HCOOH(a) → HCOO(a) + H(a) on the Mo(321) surface with a preadsorbed bromine density of 6.3 atoms/nm², 1.11 nm² of surface per periodic cell by optB88-vdW//rev-vdW-DF2 (remark: the same calculation in rev-vdW-DF2 missed its lab check on clean surfaces' barriers; any barrier to entering the layer is left out) -> TS energy vs. gas-phase reactant -0.58 eV
a-Al2O3 between tungsten (110) contacts, model's 3 W atoms bonded to nine W and one O in the electrode in a stack by PBEsol on r²SCAN geometries (remark: atoms' shifts narrowly missed their lab check; one small model of the interface; the stack has a lower, rebuilt form) -> mean initial-state W 4f CLS relative to the average BE in the electrode interior 0.35 eV, minimum initial-state contribution to the W 4f binding-energy shift, measured from the mean line inside the electrode 0.15 eV, maximum initial-state W 4f core-level shift relative to the mean line inside the electrode 0.67 eV
dried amorphous SiO2, with strained, exposed Si and 1.4 free OH per nm², surface Si atom (bonded to 4 O, and to N of the adsorbate; 1.4 Å below the adsorbate-free surface's top heavy atom) beside intact adsorbed SiH2(NHtBu)2, coverage 0.69 per nm² by HSE06 ΔSCF on r²SCAN+rVV10 geometries (remark: its lab check passed, but had no case like this; one small patch, and a learned potential made the glass; the surface is metastable, as it has a lower form) -> Si 2p3/2 binding energy (referenced to the vacuum level of the adsorbate-free surface, calibrated to one measured line) 109.27 eV, Si 2p3/2 binding energy shift relative to the substrate peak 0.42 eV
SrZrO3 perovskite (2 Ga_Zr + 1 O vacancy per 8 f.u.), most stable configuration found, relaxed to zero stress, Amm2, apc ≤ bpc ≤ cpc, single-domain at 0 K, fixed strain by PBEsol (remark: the same calculation in r2SCAN+rVV10 missed its lab check; the cell is polar, so this may be a frozen ferroelectric's response; its symmetry isn't settled) -> isotropic average of the static dielectric tensor 37.1, static dielectric constant ε0 in the a direction 37.1, total (electronic + ionic) dielectric constant along b 37.1, static relative permittivity along the c axis 37.2
one He atom on free-standing graphene with a four-atom hole (one C and its three neighbours) by rev-vdW-DF2 on r²SCAN+rVV10 geometries (remark: r2SCAN+rVV10 missed its lab check on the few such cases measured) -> physical adsorption energy (negative = energetically favorable) -0.020 eV
AlI3 adsorbed on Al/Cu-terminated θ-CuAl2(101) by r²SCAN+rVV10//rev-vdW-DF2 (remark: the same calculation in rev-vdW-DF2 missed its lab check on binding energies) -> harmonic ΔG_ads at 200 °C, 10 Pa -0.83 eV, harmonic ΔG_ads at 300 °C, 10 Pa -0.57 eV, harmonic ΔG_ads at 400 °C, 10 Pa -0.32 eV
amorphous In-Ga-Zn-O (In:Ga:Zn = 2:1:1), hydroxyl's O at interstitial H (charge +1) by LAK with a full core hole on r²SCAN geometries (remark: such values missed their lab check; a learned potential made the glass; some sites aren't minima in HSE06; some sites include a lasting rearrangement of the glass) -> shift in the O K-edge onset energy relative to the same atom in the defect-free structure, highest value among 33 sites 2.71 eV, site-to-site variation in the shift of the oxygen K-edge onset (1σ, 33 sites) 0.30 eV, chemical shift of the O K-edge NEXAFS onset from the same atom's defect-free value, mean across the 7 sites with 2 In and 1 Zn in the first coordination shell 1.72 eV, averaged shift in the absorption threshold energy of the O K edge relative to the same atom without the defect, 8 sites bonded to 3 In 2.09 eV, O K-edge XANES onset-energy shift relative to the defect-free host at the same atom, averaged over the 4 sites coordinated by 1 In, 1 Ga and 1 Zn 2.00 eV, chemical shift of the O K-edge NEXAFS onset from the same atom's defect-free value, mean across the 3 sites with 1 In and 2 Zn in the first coordination shell 1.90 eV
initially bare TiN(100) surface with N replaced by 3 F (2.8 per nm²), recoil ejection of TiF4 from the surface, TiF4 (bridging ligands included) given a 9.062 eV kick normal to and out of the surface, 1 Ti-N and 4 F-Ti bonds to the surface, Ti lying 0.20 Å below the top atom, 0.71 nm² lateral cell, 0 K, one MD run by r²SCAN molecular dynamics -> change in TiF4 height from 0 to 15.37 fs 0.540 Å, change in TiF4 height from 0 to 32.11 fs 1.04 Å, change in TiF4 height from 0 to 51.76 fs 1.54 Å, change in TiF4 height from 0 to 74.22 fs 2.06 Å, change in TiF4 height from 0 to 96.67 fs 2.54 Å, change in TiF4 height from 0 to 120.72 fs 3.03 Å